Computed values

r²SCAN gives an alpha-anhydrous zinc sulfate(011) slab (terminated by half a layer of ZnO₂ over O) an outward relaxation of surface Zn atoms relative to the slab center of -0.81 Å and an outward relaxation of surface O atoms relative to the slab center of 0.06 Å. r²SCAN gives a GePt₃(11-1) slab [C2/m] (terminated by Pt over PtGe) an outward relaxation of surface Pt atoms relative to the slab center of -0.23 Å. HSE predicts that a S antisite on the Zn site in cubic indium zinc sulfide [Fd-3m] has a (4+/3+) level relative to the valence band maximum of 0.01 eV, a (4+/3+) level's depth below the conduction band minimum of 2.35 eV, a (3+/2+) level relative to the valence band maximum of 0.24 eV, a (3+/2+) level's depth below the conduction band minimum of 2.12 eV, a (2+/+) level relative to the valence band maximum of 0.57 eV and a (2+/+) level's depth below the conduction band minimum of 1.79 eV. r²SCAN predicts that a neutral vacancy on the O sublattice in Ba₃O₉Sb₂Zn [P6₃/mmc] (12k position, fractional coordinates 0.17, 0.34, 0.58, O-rich chemical potentials) has an unrelaxed E_form of 4.30 eV and a change in net magnetisation of 0.0 Bohr magnetons. HSE gives vacancy-assisted diffusion of substitutional In on Ga sites in wurtzite gallium(III) nitride (q = -3) (remark: this method missed its lab check) a hopping barrier within the (0 0 1) plane of 2.20 eV. PBE0 gives W replacing In next to Mg replacing Zn in IGZO [P2/m] (ordered alloy) a (2+/+) level relative to the valence band maximum of 2.99 eV. r2SCAN+rVV10 predicts that a Ge₂S₅Sb₂(11-21) slab [P-3m1] (terminated by S over Ge) has a directionally averaged tensile surface stress of 0.4 N/m. r²SCAN gives Nb as a dilute alloying solute in CoRu₃ [P-6m2] (remark: it replaces Co) a solution enthalpy at the solid solubility limit of -0.22 eV, a volume change of 6.2 Å³ per solute atom and an impurity moment μ_imp of -0.1 Bohr magnetons. r²SCAN predicts that Na replacing Zn next to N replacing O in B4 zinc(II) oxide (remark: the host may rearrange around N_O(+3); a level of Na_Zn may be missing) has an E_bind for (N_{O}–Na_{Zn})[2+] formed from N_{O}[3+] + Na_{Zn}[-] (energy cost of separating the pair) of 1.98 eV. r²SCAN predicts that a C₅NbTi₅(001) slab [C2/m] (terminated by TiC over C) has a work function φ of 3.8 eV. r²SCAN gives a neutral vacancy on the O sublattice in KO₆Os₂ [Fd-3m] (O-rich regime) an unrelaxed E_form of 3.75 eV and a change in net magnetisation of 0.1 Bohr magnetons. r²SCAN gives the (10-11) surface of Co3Sn2S2 [R-3m] (ending in half a plane of CoSn over S) a sphere-integrated magnetisation of the outermost cobalt atoms of 1.67 Bohr magnetons. r2SCAN+rVV10 predicts that the (10-11) surface of Sr3Te2Se [P-3m1] (ending in half a plane of Se over Sr, from the bulk band edges) has an ionization energy of 4.9 eV. HSE predicts that Al replacing Mg in As₂CaMg₂ [P-3m1] has a (+/0) level relative to the valence band maximum of 1.88 eV and a (+/0) level's depth below the conduction band minimum of 0.03 eV. HSE predicts that an ordered In₀.₇₅Al₀.₂₅Sb(210) slab [P-43m] (terminated by half a layer of In over Sb, from the bulk band edges) has an ionization energy of 4.8 eV. r2SCAN with HSE06 band edges gives a vacancy on the In sublattice in Bi₃In₄S₁₀ [P-1] (2i, frac. coords. 0.13 0.88 0.06, growth conditions minimizing the defect's E_form) (remark: further charges may be stable) a defect formation energy with EF halfway between the VBM and CBM of 1.84 eV. r²SCAN predicts that an Al₂Ca₃O₈Ti(100) slab [P2₁] (terminated by half a layer of O over 2 O) has an offset of occupied surface levels above the VB edge of 0.49 eV and a directionally averaged tensile surface stress of 1.7 N/m. r2SCAN+rVV10 predicts that a Cs₂PSe₅(001) slab [P-1] (terminated by Se over Cs) has a work function φ of 4.2 eV. r2SCAN+rVV10 with HSE06 band edges gives a vacancy on the Mg sublattice in Cu₂MgSSiTe₃ [Cm] (growth conditions giving the lowest defect formation energy) (remark: further charges may be stable) an energy of formation for net charge -1 with the electron chemical potential at the VBM of 1.50 eV and an energy of formation for net charge -2 with the electron chemical potential at the VBM of 1.82 eV. r²SCAN gives the (211) surface of PrCu3Ru4O12 [Im-3] (ending in O over PrRu (out of PrCuRu2), O, O and O and, on the other side, ending in O over CuRu (out of PrCuRu2) and O) a γ_avg of 1.54 J m⁻² and a mean direction-averaged surface stress (tensile positive) of 1.0 N/m. HSE gives Li replacing Sr in AlAs₃Sr₃ [Cmce] (Wyckoff site 8f, x = 0, y = 0.17, z = 0.15) (remark: further charges may be stable) a (0/-) level relative to the valence band maximum of 0.20 eV and a (0/-) level's depth below the conduction band minimum of 1.39 eV. r²SCAN gives Y as a dilute alloying solute in B2 nickel monoaluminide (remark: it replaces Al; with a chemical potential of -1.14 eV for the replaced atom) an enthalpy of solution from the pure element of 1.08 eV. r²SCAN predicts that a barium zinc pyrophosphate(010) slab [P-1] (terminated by O over O and O) has a surface energy γ of 0.4 J m⁻². r²SCAN gives Ag diffusing interstitially in ordered ferroelectric Hf₀.₅Zr₀.₅O₂ [Pc] (q = +1) a migration barrier along [1 0 0] of 1.24 eV, a two-dimensional migration barrier ΔEm in the (0 1 0) plane (upper limit) of 1.30 eV and an upper bound on the 3D migration barrier of 2.34 eV. r²SCAN predicts that the (103) surface of PrCo2P2 [I4/mmm] (ending in Co over P) has an outward relaxation of surface Co atoms relative to the slab center of -0.26 Å. r2SCAN with HSE06 band edges predicts that O on F's site in tetragonal YOF [P4/nmm] (remark: further charges may be stable) has an emission FWHM at 300 K for electron capture in charge state 0 of 0.72 eV. r2SCAN+rVV10 predicts that a neutral Ge vacancy in GeAs4Te7 [P-3m1] (Ge-rich) has an unrelaxed E_form of 0.41 eV and a change in net magnetisation of 0.0 Bohr magnetons. HSE gives Al on Zn's site in SrZnSn(PO4)2 [P-1] a (+/0) level relative to the valence band maximum of 3.66 eV, a (+/0) level's depth below the conduction band minimum of 0.86 eV, a (0/-) level relative to the valence band maximum of 3.88 eV and a (0/-) level's depth below the conduction band minimum of 0.65 eV. HSE gives interstitial O in α-MoO3 [Pnma] a ZPL for capture of a valence-band hole (initial charge state 0) of 1.84 eV and a relaxation energy for hole capture in charge state 0 of 1.33 eV. HSE06 on a learned potential's paths predicts that Cu diffusing interstitially in wurtz-stannite copper zinc silicon sulfide (ion charge: 1, path: the easiest) has a migration energy barrier of 0.15 eV. r2SCAN with HSE06 band edges gives S replacing P in P₁₀Si₇Sr [P1] (1a position (0.55, 0.16, 0.91), optimal growth conditions for forming this defect) an energy of formation for net charge +1 with the electron chemical potential at the VBM of -0.22 eV, an energy of formation for net charge 0 with the electron chemical potential at the VBM of 1.12 eV and an energy of formation for net charge -1 with the electron chemical potential at the VBM of 3.17 eV. r2SCAN with HSE06 band edges gives a vacancy on the O sublattice in gamma-tungstic oxide (Wyck. 4e, frac. coords 0.22 0.04 0.51, defect's lowest-energy growth limit) (remark: further charges may be stable) an energy of formation for net charge +2 with the electron chemical potential at the VBM of -4.13 eV, an energy of formation for net charge +1 with the electron chemical potential at the VBM of -1.24 eV and an energy of formation for net charge 0 with the electron chemical potential at the VBM of 1.66 eV.